First-principles data

## AgAuAl₂O₄ (P-6m2, No. 187)
SOGGA results
calculated maximum bandgap in the neighbourhood of the Fermi energy: 0.516 eV
calculated energy of the lowest unoccupied state relative to the highest occupied state: 0.516 eV

## WO₂F₂, Nb_W center in a sheet, Nb doping level: 25%
GGA-PBEsol results
work function φ: 8.7 eV

## Pb₃Sn₂S₄Se (I4mm, No. 107), (100) surface, 6.2 Å thin film
PET-OMat-S (machine-learned potential) results
E_surf: 0.4 J/m^2

## Li₃CeBi₂ (C2/m, No. 12)
r²SCAN results
maximum local spin moment: 1.014 μ_B

## Sc3NiGa3Si2 (P31m), neutral Sc vacancy, 27-atom cell
r²SCAN results
electronic DOS in a window of about ±0.4 eV centered on the Fermi energy: 0.375 states/eV per atom

## ordered HgS₀.₄Se₀.₆ (Cm, No. 8)
Stillinger-Weber (force field) results
θ_D from the mean sound velocity: 179.1 K

## YSc4Pd5 (P4/mmm), (101) surface, 13.0 Å film
GGA-PBEsol results
E_surf: 1.7 J/m^2

## LaYNi₂Ge₄ (Amm2, No. 38)
SevenNet-0 (machine-learned potential) results
heat of formation: -0.8 eV atom⁻¹

## ScTiIr (P31m, No. 157), Hf_Ti center, on 1 of 9 sublattice sites
BEEF-vdW results
remark: doubtful: it includes the strain energy of another functional's geometry
substitutional energy: 0.1 eV

## ordered Mg₀.₅Cd₀.₂₅Zn₀.₂₅Se (Cm, No. 8)
HSE results
calculated maximum bandgap in the neighbourhood of the Fermi energy: 2.586 eV
calculated energy of the lowest unoccupied state relative to the highest occupied state: 2.586 eV

## ScAg₈Zn₂ (C2/m, No. 12), (110) surface, 11.9 Å thin film
HSEsol results
remark: doubtful: it includes the strain energy of another functional's geometry
E_surf: 1.4 J/m^2

## t-LaVO₄, Fe_V center, on 1 of 6 sublattice sites
r2SCAN+rVV10 results
substitutional energy: 6.1 eV

## BaLaAl₂Ge₂ (P-3m1, No. 164)
PET-OMAD-S (machine-learned potential) results
average volume per atom: 25 Å^3/atom

## ordered Ga₀.₆₂₅Al₀.₃₇₅As₀.₁₂₅Sb₀.₈₇₅ (Pmm2, No. 25), Ga_Al⁰ center (site 3 of 3), supercell size: 32 atoms, reference: pure elements
r²SCAN results
formation energy: 0.2 eV

## SrSnS₂ (Pmn2₁, No. 31), (010) surface, 11.8 Å thin film
HSE12 results
remark: doubtful: it includes the strain energy of another functional's geometry
E_surf: 0.3 J/m^2

## Ag₂HgSiS₄ (Pmn2₁, No. 31)
WC results
calculated maximum bandgap in the neighbourhood of the Fermi energy: 0.675 eV
calculated energy of the lowest unoccupied state relative to the highest occupied state: 0.675 eV

## ordered Hg₀.₄Zn₀.₆Se (Imm2, No. 44)
HSE results
calculated E_g (direct): 1.096 eV

## monoclinic IrAgBi$_{2}$O$_{8}$ (P2/m, #10), neutral Ir on the Bi site, simulation box of 24 atoms
GGA-PBEsol results
electronic DOS in a window of about ±0.4 eV centered on the Fermi energy: 0.527 states/eV per atom

## Mg₃Ir₂RhIn₃ (P-62m, No. 189), Bᵢ⁰ center, 27 atoms per supercell
r²SCAN results
electronic DOS in a window of about ±0.4 eV centered on the Fermi energy: 0.375 states/eV per atom

## Cd3ZnTe3Se (Cm)
optB88-vdW results
hole effective mass (harmonic mean over directions): 0.148 mₑ

## Heusler MnCo₂Sn, Pt_Sn center, on 1 of 8 sublattice sites
r²SCAN results
length of lattice vector a: 5.958 angstrom
mean distance between the dopant and its 8 nearest neighbours: 2.513 angstrom
change in cell volume per atom: 0.394 %

## ZrNb₅N₆ (R32, No. 155), V_Zr⁰ center, 48 atoms per supercell
r²SCAN results
avg. 1NN radial relaxation around the defect (+ outward, − inward): 0.033 angstrom
maximum host-atom displacement: 0.068 angstrom

## BaIrSbO₆ (P312, No. 149), V_O⁰ center, 27 atoms per supercell
r2SCAN+D3(BJ)-ATM results
total spin magnetic moment of the cell: 4 μ_B
maximum local spin moment: 0.884 μ_B

## RhPtPd₄ (C2/m, No. 12)
HSE results
electronic DOS in a window of about ±0.4 eV centered on the Fermi energy: 1.247 states/eV per atom